Computed values

orthorhombic manganese phosphide, (001) facet, 5.8 Å film
functional: LDA
density of states within about 0.2 eV of the Fermi level: 0.865 states/eV per atom
spin polarisation near the Fermi level: -24.64 %
largest spin moment on one atom: 2.222 μB

2H-lanthanum dibromide (space group #194)
functional: PBE+D3(BJ)
density of states within about 0.2 eV of the Fermi level: 1.466 states/eV per atom

Mo1 Si6 Ti2 (space group #21), (001) facet, 12.9 Å film
functional: LDA
density of states within about 0.2 eV of the Fermi level: 0.633 states/eV per atom

Si4 Ta1 W1 (space group #12), (100) facet, 4.0 Å film
functional: r2SCAN
density of states within about 0.2 eV of the Fermi level: 0.693 states/eV per atom

Ta2BP (space group R-3m), (11-20) surface, 5.0 Å film
functional: revPBE
density of states within about 0.2 eV of the Fermi level: 0.582 states/eV per atom

LaRhSi3 (space group I4mm)
functional: PBE
density of states within about 0.2 eV of the Fermi level: 0.337 states/eV per atom

Heusler TiRu₂Al
functional: optB88-vdW
density of states within about 0.2 eV of the Fermi level: 0.867 states/eV per atom
mean Fermi velocity: 3.443 10⁵ m/s

Hf1 S4 Sn1 (space group #12)
functional: vdW-DF-cx
density of states within about 0.2 eV of the Fermi level: 0.120 states/eV per atom